First-principles data

crystal  space group  method  remark  result
BiCuSnTe3  P2_1/m  r²SCAN+rVV10  -  elastic tensor component C44 6.5 GPa; elastic tensor component C55 12.0 GPa; elastic tensor component C66 38.1 GPa; elastic tensor component C15 2.7 GPa; elastic tensor component C25 1.0 GPa; elastic tensor component C35 4.1 GPa
CaV2O4  C2221  r²SCAN+U  -  elastic tensor component C44 110 GPa; elastic tensor component C55 91.2 GPa; elastic tensor component C66 139 GPa
TaVAl2  P4/mmm  r2SCAN meta-GGA  -  elastic tensor component C11 189 GPa; elastic tensor component C12 171 GPa; elastic tensor component C13 94.0 GPa; elastic tensor component C33 276 GPa; elastic tensor component C44 128 GPa; elastic tensor component C66 155 GPa
Co5SbO8  C2/c  r²SCAN+U  -  elastic tensor component C44 47.5 GPa; elastic tensor component C55 58.1 GPa; elastic tensor component C66 72.2 GPa; elastic tensor component C15 24.6 GPa; elastic tensor component C25 -19.0 GPa; elastic tensor component C35 8.8 GPa
CaSb  P6_3/mmc  r²SCAN+rVV10  -  elastic tensor component C11 70.3 GPa; elastic tensor component C12 35.4 GPa; elastic tensor component C13 17.6 GPa; elastic tensor component C33 105 GPa; elastic tensor component C44 24.2 GPa
LaAu  Pnma  r2SCAN meta-GGA  -  elastic tensor component C11 87.5 GPa; elastic tensor component C12 53.4 GPa; elastic tensor component C13 63.1 GPa; elastic tensor component C22 101 GPa; elastic tensor component C23 64.7 GPa; elastic tensor component C33 96.7 GPa
Y6AuTe3Se2  C2/m  r²SCAN+rVV10  -  elastic tensor component C44 54.6 GPa; elastic tensor component C55 54.3 GPa; elastic tensor component C66 40.6 GPa; elastic tensor component C15 -20.4 GPa; elastic tensor component C25 19.9 GPa; elastic tensor component C35 -1.3 GPa
Pd4Pt4Ga  I4/mmm  r2SCAN meta-GGA  -  elastic tensor component C11 304 GPa; elastic tensor component C12 152 GPa; elastic tensor component C13 204 GPa; elastic tensor component C33 270 GPa; elastic tensor component C44 84.7 GPa; elastic tensor component C66 37.8 GPa
Zr2RhAu  Amm2  r2SCAN meta-GGA  -  elastic tensor component C44 18.6 GPa; elastic tensor component C55 74.2 GPa; elastic tensor component C66 80.5 GPa
Pd4AgAl5  P4/mmm  r2SCAN meta-GGA  -  elastic tensor component C11 192 GPa; elastic tensor component C12 140 GPa; elastic tensor component C13 135 GPa; elastic tensor component C33 184 GPa; elastic tensor component C44 85.0 GPa; elastic tensor component C66 88.6 GPa
RhSbTe4  P2/m  r²SCAN+rVV10  -  elastic tensor component C46 -12.2 GPa
Na4Ni7(PO4)6  Cm  r²SCAN+U  -  elastic tensor component C46 -2.3 GPa
ScGa3Al2  Cmmm  r2SCAN meta-GGA  -  elastic tensor component C44 35.9 GPa; elastic tensor component C55 39.7 GPa; elastic tensor component C66 41.5 GPa
Hf2Ni2Zn  P4/mbm  r2SCAN meta-GGA  -  elastic tensor component C11 212 GPa; elastic tensor component C12 109 GPa; elastic tensor component C13 129 GPa; elastic tensor component C33 202 GPa; elastic tensor component C44 61.1 GPa; elastic tensor component C66 66.4 GPa
Mg3Ga4  Immm  r2SCAN meta-GGA  elastically unstable  elastic tensor component C44 15.4 GPa; elastic tensor component C55 -3.1 GPa; elastic tensor component C66 18.8 GPa
Sr2PdRhO6  C2/m  r2SCAN meta-GGA  -  elastic tensor component C11 259 GPa; elastic tensor component C12 92.7 GPa; elastic tensor component C13 145 GPa; elastic tensor component C22 260 GPa; elastic tensor component C23 114 GPa; elastic tensor component C33 248 GPa
CsNa3U4Mo2O20  P-1  r2SCAN meta-GGA  -  elastic tensor component C45 9.5 GPa; elastic tensor component C46 4.3 GPa; elastic tensor component C56 0.7 GPa
Sc6Sn2B  Fm-3m  r2SCAN meta-GGA  -  elastic tensor component C11 119 GPa; elastic tensor component C12 52.0 GPa; elastic tensor component C44 59.1 GPa
Ag2BiScSe4  P2/m  r2SCAN meta-GGA  -  elastic tensor component C46 -4.1 GPa
PtAu5  C2/m  r2SCAN meta-GGA  -  elastic tensor component C11 221 GPa; elastic tensor component C12 150 GPa; elastic tensor component C13 152 GPa; elastic tensor component C22 180 GPa; elastic tensor component C23 162 GPa; elastic tensor component C33 201 GPa
Fe2RhPt3  Cmmm  r2SCAN meta-GGA  -  elastic tensor component C11 307 GPa; elastic tensor component C12 183 GPa; elastic tensor component C13 187 GPa; elastic tensor component C22 305 GPa; elastic tensor component C23 189 GPa; elastic tensor component C33 324 GPa
AsSO5  P-1  r2SCAN meta-GGA  -  elastic tensor component C24 6.5 GPa; elastic tensor component C25 5.7 GPa; elastic tensor component C26 10.0 GPa; elastic tensor component C34 -21.0 GPa; elastic tensor component C35 -29.0 GPa; elastic tensor component C36 11.2 GPa
SiCl2  Pnma  r²SCAN+rVV10  -  elastic tensor component C11 17.9 GPa; elastic tensor component C12 6.9 GPa; elastic tensor component C13 2.0 GPa; elastic tensor component C22 55.5 GPa; elastic tensor component C23 3.3 GPa; elastic tensor component C33 22.2 GPa
ScMgZn3  Cmcm  r2SCAN meta-GGA  -  elastic tensor component C11 95.6 GPa; elastic tensor component C12 47.5 GPa; elastic tensor component C13 41.4 GPa; elastic tensor component C22 156 GPa; elastic tensor component C23 33.8 GPa; elastic tensor component C33 171 GPa
monoclinic KCrF3  -  r²SCAN+U  -  elastic tensor component C46 -3.4 GPa
Dy2Ni12As7  P-6  r2SCAN meta-GGA  -  elastic tensor component C11 243 GPa; elastic tensor component C12 134 GPa; elastic tensor component C13 116 GPa; elastic tensor component C33 234 GPa; elastic tensor component C44 48.1 GPa
BiPS4  P21/c  r²SCAN+rVV10  -  elastic tensor component C11 26.3 GPa; elastic tensor component C12 12.9 GPa; elastic tensor component C13 20.6 GPa; elastic tensor component C22 48.4 GPa; elastic tensor component C23 9.5 GPa; elastic tensor component C33 50.4 GPa
Ni2Ga2Al  P-3m1  r2SCAN meta-GGA  -  elastic tensor component C11 250 GPa; elastic tensor component C12 90.0 GPa; elastic tensor component C13 74.0 GPa; elastic tensor component C33 332 GPa; elastic tensor component C44 72.1 GPa; elastic tensor component C14 -3.3 GPa
ScMoNi6  Pmm2  r2SCAN meta-GGA  -  elastic tensor component C11 363 GPa; elastic tensor component C12 127 GPa; elastic tensor component C13 151 GPa; elastic tensor component C22 317 GPa; elastic tensor component C23 137 GPa; elastic tensor component C33 304 GPa
NiFeSe4  P2_1/c  r2SCAN meta-GGA  -  elastic tensor component C46 0.6 GPa
YAg7F12  P-1  r2SCAN meta-GGA  -  elastic tensor component C24 4.4 GPa; elastic tensor component C25 -3.2 GPa; elastic tensor component C26 7.7 GPa; elastic tensor component C34 0.2 GPa; elastic tensor component C35 -1.4 GPa; elastic tensor component C36 -3.6 GPa
Cs2U3O8(TeO3)2  P-1  r2SCAN meta-GGA  -  elastic tensor component C45 3.9 GPa; elastic tensor component C46 2.6 GPa; elastic tensor component C56 9.1 GPa